Q: What does DFT-r2SCAN give for Fe$_{6}$Pt$_{5}$Ni(001) surface (No. 71) (5.6 Å film)?
A: The mean nearest-neighbor separation is 2.591 Å, the z$_{max}$ − z$_{min}$ of the slab's atomic positions is 3.814 Å and the shortest interatomic distance is 2.564 Å.

Task: estimate the MACE-MPA-0 (machine-learned potential) result for W$_{2}$CoNi (No. 12).
Answer: G$_{VRH}$ 51.52 GPa, polycrystalline Young's modulus (Hill) 145.5 GPa, VRH Poisson's ratio 0.412, isotropic aggregate V$_{P}$ 4.820 km s⁻¹, transverse acoustic velocity v$_{T}$ in polycrystalline form 1.867 km s⁻¹ and elastic Debye temperature θ$_{D}$ 263.8 K

Q: What does DFT-r2SCAN give for Sc$_{5}$CuS$_{8}$ (No. 216)?
A: The directional harmonic mean hole mass ⟨1/m$_{h}$*⟩⁻¹ is 1.243 m_e.

Q: What does DFT-PBEsol give for the (110) surface of TiMo2Al (F-43m) (11.0 Å film)?
A: The work function Φ is 4.57 eV.

Task: estimate the DFT-PBEsol result for PdPtAs$_{4}$(001) surface (No. 14) (6.0 Å film).
Answer: specific surface energy 1.00 J/m²

Q: What does DFT-HSE06 give for MgRh$_{2}$(10-10) surface (No. 194) (4.4 Å film) (remark: doubtful: it includes the strain energy of another functional's geometry)?
A: The specific surface energy is 1.74 J/m².

Q: What does PBEsol+D3(BJ) give for AlGeTe$_{3}$ (No. 162)?
A: The calculated smallest direct gap is 1.146 eV.

Q: What does DFT-PBEsol give for a neutral arsenic-on-phosphorus antisite defect in Al$_{2}$PAs (No. 166) (32-atom cell, from the pure elements)?
A: The E$_{form}$ is 0.33 eV.